Simulation summary

Calculations on Ir(acac)3* → Ir(CH3C(O)CC(CH3)O)(acac)2* + H* on acac-modified Ir(211) (acac coverage 1.1 nm⁻²) (1.82 nm² cell, acac: acetylacetonate) with optB88-vdW//rev-vdW-DF2 (remark: the same calculation in rev-vdW-DF2 missed its lab check on clean surfaces' barriers; any barrier to entering the layer is left out) yield a transition-state energy relative to the gas-phase reactant of -1.88 eV.